Calculated properties

1. fluorinated monoclinic HfO₂(-111) surface at a F coverage of 18.3 nm⁻², reaction HfCl3* + F* → Hf vacancy + HfFCl3(g) at a top Hf atom (originally bonded to 6 F; already out on the surface, 6.3 Å from its lattice site), in a rebuilt form of the surface, 1.31 nm² cell: ωB97M-V//r2SCAN+rVV10 (remark: not checked against measurements; the surface has many rebuilt forms, and lower ones may exist; the surface is metastable, as it has a lower form) desorption energy of the etch product 2.47 eV
2. zinc-blende GaAs (F-43m), Au on Ga's site, charge +1, spin 3/2, about C3v symmetry, nucleus: Ga with 4 As at 2.45 to 2.46 Å, 4.03 Å from the atom with the most spin, mean of 6 alike: HSE06 (remark: the ground state is unsure) net spin on the atom (in its Voronoi cell) 0.016 electrons, net s spin on the atom (in its PAW sphere) -0.002 electrons, net p spin on the atom (in its PAW sphere) 0.009 electrons, net d spin on the atom (in its PAW sphere) 0.009 electrons